* BaAg2PbSi (I4mm): hybrid DFT (HSE06) density of states within about 0.2 eV of the Fermi level 0.312 states/eV per atom